First-principles data

1. Ta3B2, slab model of the (101) surface, about 9 Å thick, with Hf for the outermost Ta: DFT (PBEsol) vacuum work function 3.7 eV
2. Cu2AuPd2, slab model of the (001) surface, about 9 Å thick ({110} on the underlying tetragonal axes): HSEsol vacuum work function 4.8 eV
3. Y6PdBi2 (space group P-62m), (10-10) surface, 7.2 Å film: HSE12s vacuum work function 3.1 eV
4. InZr2N (space group #166), (11-20) slab, 8.1 Å film: DFT (r2SCAN) vacuum work function 3.4 eV
5. AgLa2Sr (space group #99), (110) slab, 8.0 Å film: v2-sregTM vacuum work function 2.8 eV
6. Au6PdMg (space group #69), (110) slab, 11.7 Å film: hybrid DFT (HSE06) vacuum work function 4.8 eV
7. HgSnSe2 (space group #160), 2D slab, 2 layers: DFT (LDA) (remark: doubtful) vacuum work function 4.6 eV
8. Co2Rh (space group #129), (101) slab, 10.0 Å film: DFT (LDA) vacuum work function 4.7 eV
9. CrGe, slab model of the (10-10) surface, about 12 Å thick, with Ga for the outermost Ge: hybrid DFT (HSE06) vacuum work function 4.5 eV
10. ZnPd5 (space group #189), (10-10) slab, 12.3 Å film: DFT (r2SCAN) vacuum work function 4.7 eV
11. ReMoS3Se (space group #10), 2D slab, 2 layers: HSE06+D3(BJ) vacuum work function 4.4 eV
12. GaPdMg (space group #189), (10-10) slab, 8.5 Å film: DFT (PBEsol) vacuum work function 4.3 eV
13. CuCo3, slab model of the (11-20) surface, about 7 Å thick ({110} on the underlying cubic axes), with Pd for the outermost Cu: DFT (r2SCAN) vacuum work function 4.5 eV
14. WRbCl6 (space group #166), (11-20) slab, 9.5 Å film: hybrid DFT (HSE06) vacuum work function 5.4 eV
15. LaSc5Zn4, (101) film, about 10 Å thick (on the ordered crystal's own axes): hybrid DFT (HSE06) vacuum work function 3.5 eV
16. Hf5CN4 (space group C2/m), (110) surface, 6.0 Å film: DFT (r2SCAN) vacuum work function 3.5 eV